Formula  Symmetry  System  Theory  Remark  Work function Φ [eV]
HfTeSe4  -  Cl-on-Se substitution (ClSe) (next to 2 Hf and 1 Te) in a sheet, 1 in 24  r²SCAN  doubtful  4.5
Sr5Si4  C2/m  (010) surface, 9.6 Å film  r2SCAN+D3(BJ)-ATM  -  3.1